[optB88-vdW] PtMo [P4/mmm] (remark: without LO-TO splitting): highest zone-center phonon frequency = 181 cm⁻¹
[PBEsol] ScCdAsSe [R3m], constrained to the CdYAsSe lattice (remark: without LO-TO splitting): highest zone-center phonon frequency = 229 cm⁻¹
[PBEsol] Ta2Zr3 [Fmmm] (remark: without LO-TO splitting): highest zone-center phonon frequency = 143 cm⁻¹
[r2SCAN] Ra3SrSe4 [Cmmm], on the lattice of Ra3SrS4 (remark: without LO-TO splitting): highest zone-center phonon frequency = 161 cm⁻¹
[MACE-MPA-0 (machine-learned potential)] HfGa2MgO6 [R3] (remark: without LO-TO splitting): highest zone-center phonon frequency = 659 cm⁻¹
[HSE06] Cs3TeO4F [P-43m] (remark: without LO-TO splitting): highest zone-center phonon frequency = 810 cm⁻¹
[PBEsol] Ti3MoCN [Imm2] (remark: without LO-TO splitting): highest zone-center phonon frequency = 735 cm⁻¹
[EAM (force field)] TaWCu2 [Pm] (remark: without LO-TO splitting): highest zone-center phonon frequency = 232 cm⁻¹
[PET-OMAD-S (machine-learned potential)] Sn2Mg2Se3Te [Cm] (remark: without LO-TO splitting): highest zone-center phonon frequency = 240 cm⁻¹
[PET-OMAD-S+D3(BJ) (machine-learned potential)] SnZnCu2S3Se [P1] (remark: without LO-TO splitting): highest zone-center phonon frequency = 342 cm⁻¹
[MEAM (force field)] Cu3Au-type Pt3V, [001] axis strained uniaxially by +1.5% (remark: without LO-TO splitting): highest zone-center phonon frequency = 254 cm⁻¹
[r2SCAN] Zn3HgS4 [Amm2] (remark: without LO-TO splitting): highest zone-center phonon frequency = 332 cm⁻¹
[r2SCAN] Sb4AlNAs4 [I-4], +0.5% uniaxial strain along [110] (remark: without LO-TO splitting): highest zone-center phonon frequency = 390 cm⁻¹
[PBEsol] TaO [R-3m] (remark: without LO-TO splitting): highest zone-center phonon frequency = 320 cm⁻¹
[MACE-MPA-0 (machine-learned potential)] CuCo2MnN [P4/mmm] (remark: without LO-TO splitting): highest zone-center phonon frequency = 551 cm⁻¹
[HSE06] Pt2YCa [P4/mmm] (remark: without LO-TO splitting): highest zone-center phonon frequency = 229 cm⁻¹
[PBEsol] Pd2ZrO6 [P-31m], +1% [1-100] uniaxial strain, lateral dimensions fixed (remark: without LO-TO splitting): highest zone-center phonon frequency = 705 cm⁻¹
[r2SCAN] Cu5Ag [P4/mmm] (remark: without LO-TO splitting): highest zone-center phonon frequency = 246 cm⁻¹
[PBEsol] Zn4FeMn [P4/mmm], [100] axis strained uniaxially by +0.8% (remark: without LO-TO splitting): highest zone-center phonon frequency = 252 cm⁻¹
[PBEsol] TiZr2HfN2 [Amm2] (remark: without LO-TO splitting): highest zone-center phonon frequency = 573 cm⁻¹
[r²SCAN+D3(BJ)] Au2Br3Cl [Pm], at 4 GPa (remark: without LO-TO splitting): highest zone-center phonon frequency = 244 cm⁻¹
[PBEsol] AuPd4 [Immm], +1% biaxial strain parallel to (010) (remark: without LO-TO splitting): highest zone-center phonon frequency = 209 cm⁻¹
[r²SCAN+D3(BJ)] TiSn3Se8 [P2/m], +3.6% uniaxial strain along [100], other dimensions held (remark: without LO-TO splitting): highest zone-center phonon frequency = 269 cm⁻¹
[r2SCAN] VAlO4 [P2/c] (remark: without LO-TO splitting): highest zone-center phonon frequency = 857 cm⁻¹